First-principles data

glassy Al2O3-Lu2O3 (33 mol% Lu2O3, balance Al2O3) by r2SCAN with HSE06's shift (remark: a learned potential made the glass) => calculated E_Tauc 5.48 eV, index of refraction at 633 nm 1.785
glassy S70.5Ge18Te11.5 by a learned potential => density 2.786 g cm⁻³, atomic number density 33.34 atoms/nm³, average coordination number Z 2.377
glassy Te65Sb35 by r2SCAN+rVV10 (remark: a learned potential made the glass) => density 5.898 g cm⁻³, elastic modulus (E) 21.0 GPa, average atomic coordination 2.67, energy of formation 0.0105 eV/atom
amorphous Sb33Ge32Te35 by r2SCAN with HSE06's shift (remark: a learned potential made the glass) => index of refraction at 1550 nm 5.386
glassy Sb59Se32As9 by r2SCAN with HSE06's shift (remark: a learned potential made the glass; this method failed a lab check: Tauc gap, between like materials) => calculated E_Tauc 0.502 eV
glassy Se52Sb28Ag20 by r2SCAN+rVV10 (remark: a learned potential made the glass) => density 5.928 g cm⁻³, elastic modulus (E) 23.9 GPa, average atomic coordination 3.55, mean bond length ⟨d⟩ 2.698 angstrom, energy of formation -0.157 eV/atom
glassy Te72In20Ge8 by r2SCAN with HSE06's shift (remark: a learned potential made the glass; this method failed a lab check: Tauc gap, between like materials) => calculated E_Tauc 0.743 eV
glassy SnO2-In2O3-Al2O3 (molar ratio 65.8:19.5:14.8) by DFT-r2SCAN (remark: a learned potential made the glass) => static relative permittivity ε_r 14.3
glassy TiO2-Bi2O3-La2O3-TeO2 (molar ratio 36.2:13.1:11.9:38.8) by r2SCAN with HSE06's shift (remark: a learned potential made the glass) => calculated E_Tauc 3.82 eV, index of refraction at 633 nm 2.209
glassy In0.6Ga0.4O1.5 by r2SCAN+rVV10 (remark: a learned potential made the glass) => density 6.334 g cm⁻³, elastic modulus (E) 116 GPa, average cation coordination number 5.26, mean bond length ⟨d⟩ 2.065 angstrom, energy of formation -1.87 eV/atom
glassy Ta2O5-TiO2 (molar ratio 57.5:42.5) by r2SCAN+rVV10 (remark: a learned potential made the glass) => density 6.791 g cm⁻³, elastic modulus (E) 98.9 GPa, average cation coordination number 5.60, mean bond length ⟨d⟩ 1.949 angstrom, energy of formation -3.09 eV/atom
glassy SiO2-La2O3-B2O3 (molar ratio 84.4:8.7:6.9) by DFT-r2SCAN (remark: a learned potential made the glass) => static relative permittivity ε_r 6.32
amorphous Hf62Si19Mg13Al6 oxynitride with 25% N by r2SCAN with HSE06's shift (remark: a learned potential made the glass) => calculated E_Tauc 4.19 eV, index of refraction at 633 nm 2.099
glassy In0.53Ga0.47O1.5 by r2SCAN with HSE06's shift (remark: a learned potential made the glass) => index of refraction at 633 nm 2.014
glassy In2O3-SiO2-SnO2-ZnO (molar ratio 24.2:32.3:32.3:11.2) by r2SCAN with HSE06's shift (remark: a learned potential made the glass) => calculated E_Tauc 2.83 eV, index of refraction at 633 nm 1.917
glassy Ta2O5-Y2O3 (molar ratio 50:50) by DFT-r2SCAN (remark: a learned potential made the glass) => static relative permittivity ε_r 20.2
glassy Sc0.29Hf0.27La0.27Al0.17O0.82N0.55 by DFT-r2SCAN (remark: a learned potential made the glass) => static relative permittivity ε_r 22.3
glassy Al2O3-SiO2-La2O3 (molar ratio 37:51.9:11.1) by a learned potential => density 3.246 g cm⁻³, atomic number density 73.68 atoms/nm³, average cation coordination number 4.604
glassy Bi2O3-PbO-HfO2-TiO2 (molar ratio 40.8:26.8:25.4:7) by r2SCAN+rVV10 (remark: a learned potential made the glass) => density 8.350 g cm⁻³, elastic modulus (E) 49.0 GPa, average cation coordination number 5.01, mean bond length ⟨d⟩ 2.227 angstrom, energy of formation -1.90 eV/atom
melt-quenched amorphous Fe55B31Zr14 by DFT-r2SCAN (remark: a learned potential made the glass) => density 6.913 g cm⁻³, average atomic coordination 11.4, mean bond length ⟨d⟩ 2.499 angstrom, energy of formation -0.103 eV/atom
glassy Nb2O5-TiO2-WO3 (molar ratio 50.4:37.6:12) by r2SCAN+rVV10 (remark: a learned potential made the glass) => density 4.464 g cm⁻³, elastic modulus (E) 82.7 GPa, average cation coordination number 5.57, mean bond length ⟨d⟩ 1.945 angstrom, energy of formation -2.89 eV/atom
amorphous Hf74Al18La8 oxynitride with 25% N by r2SCAN with HSE06's shift (remark: a learned potential made the glass) => calculated E_Tauc 3.96 eV, index of refraction at 633 nm 2.196
glassy Y2O3-HfO2-Al2O3 (molar ratio 37.9:48.5:13.6) by r2SCAN+rVV10 (remark: a learned potential made the glass) => density 6.319 g cm⁻³, elastic modulus (E) 115 GPa, average cation coordination number 6.02, mean bond length ⟨d⟩ 2.174 angstrom, energy of formation -3.71 eV/atom
glassy Ta2O5-La2O3 (molar ratio 64:36) by DFT-r2SCAN (remark: a learned potential made the glass) => static relative permittivity ε_r 20.7
glassy Se48Ge46In6 by r2SCAN with HSE06's shift (remark: a learned potential made the glass; this method failed a lab check: Tauc gap, between like materials) => calculated E_Tauc 0.809 eV
glassy Al0.44Hf0.24Si0.21Y0.11O1.34N0.26 by r2SCAN with HSE06's shift (remark: a learned potential made the glass) => calculated E_Tauc 4.60 eV, index of refraction at 633 nm 1.882
glassy SiO2-MgO-Al2O3 (molar ratio 61.3:31.2:7.5) by DFT-HSE06 (remark: a learned potential made the glass) => calculated band gap including tail states 5.45 eV
amorphous Al52Zr48 oxide by r2SCAN+rVV10 (remark: a learned potential made the glass) => density 4.501 g cm⁻³, elastic modulus (E) 145 GPa, average cation coordination number 5.56, mean bond length ⟨d⟩ 1.994 angstrom, energy of formation -3.44 eV/atom
glassy Si0.77Y0.14Al0.09O1.02N0.58 by DFT-HSE06 (remark: a learned potential made the glass) => calculated band gap including tail states 4.37 eV
glassy S40Te29Se16Ge15 by r2SCAN+rVV10 (remark: a learned potential made the glass) => density 4.027 g cm⁻³, elastic modulus (E) 16.6 GPa, average atomic coordination 2.36, mean bond length ⟨d⟩ 2.394 angstrom, energy of formation -0.0604 eV/atom
glassy Se72Ge20As8 by r2SCAN with HSE06's shift (remark: a learned potential made the glass; this method failed a lab check: Tauc gap, between like materials) => calculated E_Tauc 1.73 eV
amorphous Hf67Si23La10 oxynitride with 19% N by r2SCAN+rVV10 (remark: a learned potential made the glass) => density 7.736 g cm⁻³, elastic modulus (E) 123 GPa, average cation coordination number 5.73, mean bond length ⟨d⟩ 2.100 angstrom, energy of formation -3.15 eV/atom